{"compound": "Ta2Pd", "space_group": "Fmmm", "method": "DFT (r2SCAN)", "electron-phonon coupling constant λ": 0.573, "electrons' mean free path at 300 K [nm]": 5.115}
{"compound": "MgCdZn2Te4", "space_group": "P-42m", "method": "DFT (r2SCAN)", "static permittivity": 10}
{"compound": "TaNbVN3", "space_group": "P-6", "method": "DFT (r2SCAN)", "resistivity from phonons at 300 K (in the basal plane) [μΩ cm]": 20.01, "resistivity from phonons at 300 K (along c) [μΩ cm]": 27.88, "electron-phonon coupling constant λ": 0.170, "electrons' mean free path at 300 K [nm]": 15.68}
{"compound": "ZnIn2SnN4", "space_group": "I-4", "system": "+6.75% shear deformation between [100] and [001]", "method": "PBEsol+D3(BJ)", "energy relative to the unstrained cell [meV/atom]": 17.34, "shear stress [GPa]": 5.689}
{"compound": "InAl3P4", "space_group": "P3m1", "system": "+2.25% shear deformation between [0001] and [1-100]", "method": "DFT (r2SCAN)", "remark": "without LO-TO splitting", "top optical phonon [cm⁻¹]": 461}
{"compound": "SnBiF5", "space_group": "C2/c", "method": "DFT-PBEsol", "lowest optical phonon at the zone centre (negative if imaginary) [cm⁻¹]": -26.38, "mean electronic relative permittivity": 3.112, "long-wavelength refractive index (mean over directions)": 1.764}
{"compound": "Cd2PbS3", "space_group": "P6_3mc", "method": "r2SCAN+rVV10", "energy of formation [eV per atom]": -0.7}
{"compound": "GeSi3O8", "space_group": "Cmmm", "method": "DFT (r2SCAN)", "calculated smallest direct gap [eV]": 4.910}
{"compound": "HfZrSiP", "space_group": "R3m", "system": "on the lattice of HfZrAsP", "method": "hybrid DFT (HSE06)", "calculated band gap [eV]": 0.0}
{"compound": "Rb4Sr4AsPBi2", "space_group": "I4mm", "method": "hybrid DFT (HSE06)", "calculated smallest direct gap [eV]": 1.302}
{"compound": "ZrMo2N3", "space_group": "R32", "method": "DFT (r2SCAN)", "resistivity at 300 K [μΩ cm]": 63}
{"compound": "BaYZnAg3", "space_group": "Cc", "method": "DFT (r2SCAN)", "mean distance from Zn to its 3 nearest neighbours [Å]": 2.651, "mean distance from Ag to its 3 nearest neighbours [Å]": 2.756}
{"compound": "FeSi", "space_group": "Pm-3m", "system": "at 9 GPa", "method": "AM05", "density of states within about 0.2 eV of the Fermi level [states/eV per atom]": 0.360, "mean Fermi velocity [10⁵ m/s]": 2.023}
{"compound": "Ga2SiTe", "space_group": "I-42d", "system": "-1% [001] uniaxial strain", "method": "DFT-PBEsol", "remark": "doubtful", "static permittivity": 17}
{"compound": "BaFe2C2", "space_group": "I4/mmm", "method": "MACE-MPA-0 (machine-learned potential)", "lowest optical phonon at the zone centre (negative if imaginary) [cm⁻¹]": 59.37}
{"compound": "InGa5Te3Se3", "space_group": "Cm", "system": "-1% uniaxial strain along [010]", "method": "r2SCAN+D3(BJ)", "volume [Å³ per atom]": 28}
{"compound": "Al5As4Sb", "space_group": "I-4", "system": "+0.8% [001] uniaxial strain", "method": "PET-MAD-S 1.6 (machine-learned potential)", "mean lattice thermal conductivity at 300 K [W/(m K)]": 38.85, "lattice thermal conductivity across the c axis at 300 K [W/(m K)]": 39.34, "lattice thermal conductivity along the c axis at 300 K [W/(m K)]": 37.88, "mean lattice thermal conductivity at 300 K with a single isotope of each element [W/(m K)]": 39.31}
{"compound": "ZrMo2O8", "space_group": "C2/c", "method": "GW (G₀W₀@r2SCAN)", "calculated band gap [eV]": 4.6}
{"compound": "PtSBr2", "space_group": "P2_1/m", "method": "r2SCAN+rVV10", "hole mass (harmonic mean over directions) [m_e]": 1.226}
{"compound": "Al3NP2", "space_group": "P3m1", "method": "PET-MAD-S 1.6+D3(BJ) (machine-learned potential)", "energy of formation [eV per atom]": -0.7}
{"compound": "RbNaTeI6", "space_group": "P312", "method": "DFT-PBEsol", "calculated smallest direct gap [eV]": 2.072}
{"compound": "Pb3SnSe4", "space_group": "R-3m", "method": "hybrid DFT (HSE06)", "energy of formation [eV per atom]": -0.6}
{"compound": "MgZr2Au3", "space_group": "P4/mmm", "method": "EAM (force field)", "remark": "doubtful: it relaxed to a cell whose proportions differ from the given one's by over 8%; without LO-TO splitting", "top optical phonon [cm⁻¹]": 222}
{"compound": "Rb4Pt2S2TeSe", "space_group": "Cm", "method": "revPBE0+SOC", "volume [Å³ per atom]": 31}